| compound | symmetry | case | method | result | experiment |
|---|---|---|---|---|---|
| NbGe | P213 | - | r²SCAN | density 8.11 g/cm³; energy above competing phases 68 meV/atom; cohesive energy 5.53 eV/atom; states at Fermi level 0.36 per eV per atom | - |
| hexagonal TiB$_{4}$ | P6/mmm, No. 191 | - | r²SCAN | density 3.90 g/cm³; energy above competing phases 344 meV/atom; cohesive energy 6.22 eV/atom; states at Fermi level 0.26 per eV per atom | - |
| La24V7O45(BO3) | Pm | - | HSE06 | density 5.82 g/cm³; energy above competing phases 61 meV/atom | - |
| tetragonal Sc$_{3}$Ni$_{5}$B$_{2}$ | P4/mbm, No. 127 | - | r²SCAN | density 6.08 g/cm³; energy above competing phases 82 meV/atom; cohesive energy 5.29 eV/atom; states at Fermi level 0.66 per eV per atom | - |
| orthorhombic LiSi$_{2}$N$_{3}$ | Cmc2$_{1}$, No. 36 | - | r²SCAN | density 3.00 g/cm³; energy above competing phases -108 meV/atom; cohesive energy 5.54 eV/atom | - |
| triclinic Fe(SO$_{4}$)(OH) | P-1, No. 2 | - | r2SCAN+U+rVV10 | density 3.35 g/cm³ | - |
| TlPt2Se3 | P-3m1 | - | r²SCAN | density 9.51 g/cm³; energy above competing phases -61 meV/atom; cohesive energy 4.02 eV/atom | - |
| MnP-type IrSi | Pnma, No. 62 | - | r2SCAN+rVV10 | density 13.05 g/cm³; energy above competing phases -31 meV/atom; cohesive energy 6.93 eV/atom; states at Fermi level 0.34 per eV per atom | density 13.1 g/cm³ |
| NaAlGe | R-3m | - | r²SCAN | density 3.10 g/cm³; energy above competing phases 85 meV/atom; cohesive energy 3.02 eV/atom | - |
| LiCaMgAl2SbTe4 | P1 | - | r2SCAN+rVV10 | density 3.83 g/cm³; energy above competing phases 134 meV/atom; cohesive energy 3.43 eV/atom | - |
| monoclinic Cu$_{2}$VBr$_{5}$ | Cm, No. 8 | - | r²SCAN | density 4.76 g/cm³; energy above competing phases 23 meV/atom; cohesive energy 3.14 eV/atom; states at Fermi level 0.45 per eV per atom | - |
| Ga23Ge2As23 | P3m1 | - | r²SCAN | density 5.26 g/cm³; energy above competing phases 27 meV/atom; cohesive energy 3.31 eV/atom | - |
| rhombohedral Y$_{2}$Zr$_{5}$N$_{8}$ | R-3m, No. 166 | - | r²SCAN | density 6.39 g/cm³; energy above competing phases 113 meV/atom; cohesive energy 6.82 eV/atom; states at Fermi level 0.11 per eV per atom | - |
| tetragonal Ca$_{2}$Pt | I4/mcm, No. 140 | - | r2SCAN+rVV10 | density 5.87 g/cm³; cohesive energy 4.24 eV/atom; states at Fermi level 0.523 per eV per atom | - |
| triclinic SrCu$_{2}$Mo$_{2}$O$_{8}$ | P-1, No. 2 | non-spin-polarized | r2SCAN+U | density 5.01 g/cm³ | - |
| monoclinic Ti$_{8}$N$_{9}$ | C2/m, No. 12 | - | r²SCAN | density 5.06 g/cm³; cohesive energy 6.61 eV/atom; states at Fermi level 0.28 per eV per atom | - |
| Ag2CoGeO4 | Pc | - | r2SCAN+U | density 6.18 g/cm³; energy above competing phases 78 meV/atom | - |
| trigonal Zn$_{7}$BeTeSe$_{7}$ | P3m1, No. 156 | - | r²SCAN | density 5.23 g/cm³; energy above competing phases 36 meV/atom | - |
| monoclinic Ba$_{12}$CoMo$_{11}$O$_{48}$ | C2, No. 5 | - | r2SCAN+U | density 4.88 g/cm³; energy above competing phases 28 meV/atom | - |
| cubic Ga$_{15}$BiSb$_{16}$ | I-43m, No. 217 | - | r2SCAN+rVV10 | density 5.64 g/cm³; energy above competing phases 44 meV/atom; cohesive energy 3.03 eV/atom | - |
| hexagonal Ti$_{6}$Hg$_{2}$C$_{5}$ | P6$_{3}$/mmc, No. 194 | - | r2SCAN+rVV10 | density 7.65 g/cm³; energy above competing phases 11 meV/atom; cohesive energy 6.18 eV/atom; states at Fermi level 0.32 per eV per atom | - |
| monoclinic Ga(OH)$_{2}$Cl | C2/c, No. 15 | - | r²SCAN | density 2.39 g/cm³; energy above competing phases 8 meV/atom; cohesive energy 3.83 eV/atom | - |
| hexagonal Ta$_{2}$WS$_{6}$ | P6$_{3}$/mcm, No. 193 | - | PBEsol | density 7.35 g/cm³; energy above competing phases 13 meV/atom; states at Fermi level 0.53 per eV per atom | - |
| triclinic Zr$_{8}$Sn$_{15}$TcO$_{47}$F | P1, No. 1 | - | r²SCAN | density 6.38 g/cm³; energy above competing phases 116 meV/atom; cohesive energy 5.65 eV/atom | - |